Calculated properties

[DFT-r2SCAN] ZnYAsS (#166): m_h* (ab plane) = 0.57 m_e, hole mass parallel to the c-axis = 0.37 m_e
[DFT-HSE06] SnMn2AgCl8 (#10): computed VBM–CBM gap = 0.44 eV
[DFT-r2SCAN] Ba3MgSi2O8 (P-3): C11 = 190 GPa, C12 = 75.0 GPa, C13 = 41.1 GPa, C33 = 212 GPa, C44 = 42.1 GPa, C14 = 0.9 GPa
[r2SCAN+U] Cs4PuCl6 (Cmce): 5p orbital population per Cs atom (occupied states) = 6.0, centroid of the occupied Cs 5p PDOS (E_VBM = 0) = -10.91 eV, 6d orbital population per Pu atom (occupied states) = 1.0, centroid of the occupied Pu 6d PDOS (E_VBM = 0) = -5.83 eV, 5f orbital population per Pu atom (occupied states) = 6.0, centroid of the occupied Pu 5f PDOS (E_VBM = 0) = -0.33 eV
[DFT-r2SCAN] Rh2Sr3 (#65): B_0 = 34 GPa
[GW (G0W0@r2SCAN)] Bi2O2S (Pnnm): computed VBM–CBM gap = 1.67 eV
[DFT-HSE06] CrSn3P6O24 (#146): computed VBM–CBM gap = 1.64 eV
[DFT-r2SCAN] Mn2Hf (#194): slope of ln(magnetic moment) vs. ln(volume) = 1.63, bulk modulus = 85.5 GPa
[DFT-r2SCAN] RuNbB3 (#63): main component V_zz of the EFG tensor at Nb = 5.70 ×10²¹ V/m², asymmetry parameter of the electric field gradient at Nb = 0.41, Nb quadrupolar coupling magnitude = 44.1 MHz, highest NQR transition frequency for Nb = 7.25 MHz, main component V_zz of the EFG tensor at Ru = -4.67 ×10²¹ V/m², asymmetry parameter of the electric field gradient at Ru = 0.86
[r2SCAN+U shifted to the HSE06 gap] MoGaCa2O6 (#14): computed absorption edge offset above E_g = 0.13 eV, E_onset (direct absorption, α = 10/μm) = 2.21 eV, direct-transition absorption coefficient α(589 nm) = 6.3 per μm, ideal solar conversion efficiency of a 0.5 micron thick PV cell without phonon-assisted absorption = 15.7 %
[r2SCAN+rVV10] PuICl6 (#12): main component V_zz of the EFG tensor at I = 185 ×10²¹ V/m², asymmetry parameter of the electric field gradient at I = 0.05, I quadrupolar coupling magnitude = 3072 MHz, highest NQR transition frequency for I = 921 MHz
[r2SCAN shifted to the HSE06 gap] NbTe3O9 (#9): refractive index n for 589 nm light polarised at 18° to the c axis = 1.82, refractive index at 589 nm in a direction 48° from the a axis = 2.12, refractive index at 589 nm for light polarized along b = 2.28
[r2SCAN+rVV10 shifted to the HSE06 gap] Tl2PaBr6 (P21/c): refractive index at 589 nm in a direction 19° from the a axis = 1.96, refractive index at 589 nm for light polarized along b = 1.97, refractive index n for 589 nm light polarised at 53° to the c axis = 1.97
[r2SCAN+rVV10] C12H10Li2N4O10 (P21/m): C46 = -16.1 GPa
[r2SCAN shifted to the HSE06 gap+SOC] MoW3Te4Se4 (#156): long-wavelength index of refraction = 3.73, electronic part of the relative permittivity (ε_el) = 13.9, optical constant n at 589 nm = 4.23, Δn(λ → ∞) = 0.784, Δn at 589 nm = 0.948, E_onset (direct absorption, α = 1/μm) = 1.30 eV
[DFT-r2SCAN] RhNiSrAs2 (#129): Ni quadrupolar coupling magnitude = 4.52 MHz, highest NQR transition frequency for Ni = 2.26 MHz, main component V_zz of the EFG tensor at Rh = -2.15 ×10²¹ V/m², asymmetry parameter of the electric field gradient at Rh = 0.00